Simulation summary

Within DFT-r2SCAN, Be2Si2C3 in No. 137 is found to have a cell volume per atom of 9 Å^3/atom.
Cs2Ni3PdTe4 in No. 21 was studied in DFT-r2SCAN, where its cell volume per atom equals 27 Å^3/atom.
Within r2SCAN+rVV10, NaCaMgCo2Ge2 in P4/nmm is found to have a cell volume per atom of 20 Å^3/atom.
Sc2Mg7Sn in P4/mmm was studied in BEEF-vdW, where its cell volume per atom equals 23 Å^3/atom.
Within HSE06+D3, Li5SbTe in No. 123 is found to have a cell volume per atom of 18 Å^3/atom.
Within r2SCAN+rVV10, NiTe3 in No. 12 is found to have a cell volume per atom of 25 Å^3/atom.
Within DFT-HSE06, MgNiCuSn in No. 216 is found to have a cell volume per atom of 15 Å^3/atom.
Pt2Zn5Al in P4/mmm was studied in DFT-r2SCAN, where its cell volume per atom equals 14 Å^3/atom.
Within DFT-r2SCAN, Fe10BeSi6 in No. 162 is found to have a cell volume per atom of 11 Å^3/atom.
Within DFT-r2SCAN, KNaGaAlF6 in No. 160 is found to have a cell volume per atom of 13 Å^3/atom.
Ta55Sb8Se10 in No. 5 was studied in DFT-r2SCAN, where its cell volume per atom equals 19 Å^3/atom.
Within DFT-r2SCAN, TiWN2 in No. 44 is found to have a cell volume per atom of 10 Å^3/atom.